Calculated properties

[PBEsol (partly with r2SCAN force constants) + T-matrix] 4H-silicon carbide, vanadium dopant on a C site, 4H polytype, quasi-cubic C site, neutral charge state with 3 unpaired electrons, V relaxed off-site into an interstitial–vacancy-like pair (remark: not checked against measurements; leaves out scattering by the defect's spin or reorientation; from a small supercell, whose images affect the defect strongly): lowest resonant phonon-scattering frequency (sharp or broad, from the scattering phase shifts) = 5.1 THz
[HSE06 (partly with r2SCAN force constants) + T-matrix] zinc-blende indium arsenide in F-43m, Cu(i), in the q = +1 charge state (remark: not checked against measurements; the defect's scattering is probably a little low; a charged defect's resonance can depend on the cell's size; rough, as an atom is too loosely held to be harmonic): lowest resonant phonon-scattering frequency (sharp or broad, from the scattering phase shifts) = 0.55 THz
[r2SCAN + T-matrix] zinc-blende Ge0.5Si0.5, Zr(Ge), ordered structure, neutral charge state, off-center Zr (remark: not checked against measurements; the real, disordered material conducts heat much less well): lowest resonant phonon-scattering frequency (sharp or broad, from the scattering phase shifts) = 2.4 THz
[HSE06 (partly with r2SCAN force constants) + T-matrix] MgO in Fm-3m, Ni on Mg's site, neutral, 2 unpaired electrons (remark: not checked against measurements; leaves out scattering by the defect's spin or reorientation): lowest resonant phonon-scattering frequency (sharp or broad, from the scattering phase shifts) = 6.7 THz
[PBEsol (partly with r2SCAN force constants) + T-matrix] monoclinic HfO2 in P21/c, Fe on Hf's site, charge -1, 5 unpaired electrons (remark: not checked against measurements; the defect's scattering is probably a little low; a charged defect's resonance can depend on the cell's size; leaves out scattering by the defect's spin or reorientation; the host's anharmonic force constants fit less well than usual): lowest resonant phonon-scattering frequency (sharp or broad, from the scattering phase shifts) = 7.9 THz
[HSE06 (partly with r2SCAN force constants) + T-matrix] argutite (germanium dioxide), vacancy on the O sublattice, neutral charge state (remark: not checked against measurements; a lower structure may have been missed; this charge state may not be the stable one): lowest resonant phonon-scattering frequency (sharp or broad, from the scattering phase shifts) = 3.1 THz
[PBEsol (partly with r2SCAN force constants) + T-matrix] beta-Ga2O3 in C2/m, vacancy on Ga's site, octahedral Ga site, charge -3 (remark: not checked against measurements; the defect's scattering is probably a little low; a charged defect's resonance can depend on the cell's size; a lower structure may have been missed; this charge state may not be the stable one): lowest resonant phonon-scattering frequency (sharp or broad, from the scattering phase shifts) = 3.0 THz
[PBEsol (partly with r2SCAN force constants) + T-matrix] carbon in Fd-3m, O(C), in the q = +2 charge state (remark: not checked against measurements; from a small supercell, whose images affect the defect strongly): lowest resonant phonon-scattering frequency (sharp or broad, from the scattering phase shifts) = 8.2 THz